Crystal	Space group	System	Functional	Remark	Result
orthorhombic Cu<sub>2</sub>CdSiTe<sub>2</sub>Se<sub>2</sub>	Fmm2	In<sub>Cd</sub>	r²SCAN+rVV10 with HSE06 band edges	-	(+1/0) charge transition level above the VBM 1.03 eV; (+1/0) charge transition level below the CBM 0.15 eV; (0/-1) charge transition level above the VBM 1.12 eV; (0/-1) charge transition level below the CBM 0.06 eV
sinoite (disilicon dinitride oxide)	-	Cr<sub>i</sub>	r²SCAN with HSE06 band edges	-	(+2/+1) charge transition level above the VBM 2.14 eV; (+2/+1) charge transition level below the CBM 4.47 eV; (+1/-1) charge transition level above the VBM 5.12 eV; (+1/-1) charge transition level below the CBM 1.49 eV; (-1/-2) charge transition level above the VBM 5.88 eV; (-1/-2) charge transition level below the CBM 0.73 eV
antifluorite dimagnesium carbide	-	Er<sub>Mg</sub>	r²SCAN with HSE06 band edges	4f levels left out	(+1/0) charge transition level above the VBM 1.38 eV; (+1/0) charge transition level below the CBM 0.02 eV
BiTeI	P21/m	Bi vacancy	r²SCAN+rVV10 with HSE06 band edges	-	(+1/-1) charge transition level above the VBM 0.71 eV; (+1/-1) charge transition level below the CBM 1.02 eV; (-1/-3) charge transition level above the VBM 1.10 eV; (-1/-3) charge transition level below the CBM 0.62 eV
monoclinic AsSF	P2<sub>1</sub>/m	V<sub>F</sub>	DD-RSH-CAM	further charges may be stable	(+1/0) charge transition level above the VBM 1.75 eV; (+1/0) charge transition level below the CBM 2.49 eV; (0/-1) charge transition level above the VBM 3.04 eV; (0/-1) charge transition level below the CBM 1.20 eV
orthorhombic SrAg<sub>2</sub>SiS<sub>4</sub>	I222	V<sub>Ag</sub>	HSE	-	(0/-1) charge transition level above the VBM 0.04 eV; (0/-1) charge transition level below the CBM 1.67 eV
monoclinic barium peroxide	C2/c	N<sub>O</sub>	HSE	-	(+1/0) charge transition level above the VBM 1.29 eV; (+1/0) charge transition level below the CBM 3.70 eV; (0/-1) charge transition level above the VBM 2.95 eV; (0/-1) charge transition level below the CBM 2.04 eV
monoclinic HfO2	P21/c	Sc on Hf's site next to Sc on Hf's site	PBE0	-	(0/-2) charge transition level above the VBM 1.64 eV
monoclinic CdZn<sub>2</sub>S<sub>3</sub>	Cc	H<sub>i</sub>	r²SCAN with HSE06 band edges	-	(+1/-1) charge transition level above the VBM 2.03 eV; (+1/-1) charge transition level below the CBM 0.79 eV
rhombohedral scandium triiodide	R-3	Zn<sub>Sc</sub>	r²SCAN+rVV10 with HSE06 band edges	further charges may be stable	(0/-1) charge transition level above the VBM 0.78 eV; (0/-1) charge transition level below the CBM 2.26 eV
BiSb3Te6	R3m	Te vacancy, site 3a at 0 0 0.91	r²SCAN+rVV10 with HSE06 band edges	further charges may be stable	(+2/0) charge transition level above the VBM 0.30 eV; (+2/0) charge transition level below the CBM 0.24 eV
orthorhombic InAsSe<sub>3</sub>	Cmc2<sub>1</sub>	V<sub>Se</sub>, site 4a at 0 0.08 0.34	HSE	further charges may be stable	(+2/0) charge transition level above the VBM 1.00 eV; (+2/0) charge transition level below the CBM 0.22 eV; (0/-2) charge transition level above the VBM 1.09 eV; (0/-2) charge transition level below the CBM 0.13 eV
monoclinic BaSi<sub>7</sub>N<sub>10</sub>	Pc	Si<sub>N</sub>, site 2a at 0.22 0.16 0.34	r²SCAN with HSE06 band edges	further charges may be stable	(0/-1) charge transition level above the VBM 3.15 eV; (0/-1) charge transition level below the CBM 2.13 eV
tetragonal ordered Hg<sub>0.5</sub>Zn<sub>0.5</sub>Te	P-4m2	Te<sub>Hg</sub>	HSE	-	(+2/+1) charge transition level above the VBM 0.09 eV; (+2/+1) charge transition level below the CBM 0.88 eV; (+1/0) charge transition level above the VBM 0.22 eV; (+1/0) charge transition level below the CBM 0.74 eV
monoclinic CaAcAgTe<sub>3</sub>	P2<sub>1</sub>/m	V<sub>Te</sub>, site 2e at 0.75 0.25 0.99	HSE	further charges may be stable	(+2/+1) charge transition level above the VBM 0.63 eV; (+2/+1) charge transition level below the CBM 0.85 eV; (+1/0) charge transition level above the VBM 0.74 eV; (+1/0) charge transition level below the CBM 0.73 eV
Ba2MgGe2O7	P-421m	Sb on Ge's site	HSE	-	(+1/0) charge transition level above the VBM 3.52 eV; (+1/0) charge transition level below the CBM 2.00 eV; (0/-1) charge transition level above the VBM 3.97 eV; (0/-1) charge transition level below the CBM 1.55 eV
c-indium(III) oxide	-	W<sub>In</sub>, site 24d at 0.28 0 0.25	DD-RSH-CAM	-	(+3/+2) charge transition level above the VBM 2.85 eV; (+3/+2) charge transition level below the CBM 0.85 eV
tetragonal Sr<sub>3</sub>Ga<sub>2</sub>O<sub>6</sub>	I4/mmm	V<sub>O</sub>, site 8g at 0 0.5 0.08	DD-RSH-CAM	further charges may be stable	(+2/+1) charge transition level above the VBM 3.71 eV; (+2/+1) charge transition level below the CBM 0.62 eV; (+1/0) charge transition level above the VBM 3.83 eV; (+1/0) charge transition level below the CBM 0.50 eV
MgCuP	Pnma	Cu on Mg's site	r²SCAN with HSE06 band edges	-	(0/-1) charge transition level above the VBM 0.01 eV; (0/-1) charge transition level below the CBM 0.48 eV
monoclinic BaZr<sub>2</sub>F<sub>10</sub>	C2/c	V<sub>F</sub>, site 8f at 0.15 0.21 0.07	DD-RSH-CAM	-	(+1/0) charge transition level above the VBM 10.41 eV; (+1/0) charge transition level below the CBM 1.86 eV; (0/-1) charge transition level above the VBM 10.58 eV; (0/-1) charge transition level below the CBM 1.69 eV
monoclinic Y<sub>4</sub>GeTe<sub>4</sub>	C2/m	H<sub>i</sub>	r²SCAN+rVV10 with HSE06 band edges	-	(+1/0) charge transition level above the VBM 0.17 eV; (+1/0) charge transition level below the CBM 0.01 eV
rhombohedral ordered Cd<sub>0.8</sub>Zn<sub>0.2</sub>Se	R3m	In<sub>Cd</sub>, site 3a at 0 0 0.4	r²SCAN+rVV10 with HSE06 band edges	-	(+1/0) charge transition level above the VBM 1.55 eV; (+1/0) charge transition level below the CBM 0.02 eV
tetragonal CaCuN	P4<sub>2</sub>/mmc	La<sub>Ca</sub>	HSE	further charges may be stable	(+1/0) charge transition level above the VBM 1.37 eV; (+1/0) charge transition level below the CBM 0.01 eV
tetragonal Y<sub>2</sub>Hf<sub>2</sub>O<sub>5</sub>Se<sub>2</sub>	I4/mmm	Nb<sub>Hf</sub>	DD-RSH-CAM	-	(+1/0) charge transition level above the VBM 1.50 eV; (+1/0) charge transition level below the CBM 2.11 eV; (0/-1) charge transition level above the VBM 2.71 eV; (0/-1) charge transition level below the CBM 0.90 eV
zinc-blende gallium(III) arsenide	F-43m	H<sub>i</sub>-B<sub>Ga</sub> complex	HSE	-	(+1/0) charge transition level above the VBM 0.43 eV; (+1/0) charge transition level below the CBM 0.92 eV; (0/-1) charge transition level above the VBM 0.55 eV; (0/-1) charge transition level below the CBM 0.80 eV
triclinic C<sub>18</sub>H<sub>15</sub>CrNO<sub>3</sub>	P-1	V<sub>Cr</sub>	r²SCAN+rVV10 with HSE06 band edges	-	(0/-1) charge transition level above the VBM 1.62 eV; (0/-1) charge transition level below the CBM 2.35 eV; (-1/-2) charge transition level above the VBM 3.65 eV; (-1/-2) charge transition level below the CBM 0.33 eV
In3AlSb4	P-43m	O on Sb's site	r²SCAN+rVV10 with HSE06 band edges	-	(+1/-1) charge transition level above the VBM 0.25 eV; (+1/-1) charge transition level below the CBM 0.58 eV
trigonal ScTiSbO<sub>6</sub>	P-31c	V<sub>O</sub>	HSE	further charges may be stable	(+2/0) charge transition level above the VBM 2.52 eV; (+2/0) charge transition level below the CBM 1.92 eV
BaRh2Si9	C2/c	Al on Si's site, site 8f at 0.13 0.46 0.39	r²SCAN with HSE06 band edges	-	(0/-1) charge transition level above the VBM 0.00 eV; (0/-1) charge transition level below the CBM 0.34 eV
monoclinic indium disilicate	C2/m	In<sub>i</sub>	HSE	-	(+3/+1) charge transition level above the VBM 3.04 eV; (+3/+1) charge transition level below the CBM 1.67 eV
monoclinic Zn<sub>3</sub>SeS<sub>2</sub>	Cc	N<sub>Se</sub>	r²SCAN with HSE06 band edges	-	(0/-1) charge transition level above the VBM 0.10 eV; (0/-1) charge transition level below the CBM 2.89 eV
Al17O21N3	P1	Al on N's site, site 1a at 0.48 0.24 0.51	DD-RSH-CAM	further charges may be stable	(-1/-2) charge transition level above the VBM 6.36 eV; (-1/-2) charge transition level below the CBM 1.17 eV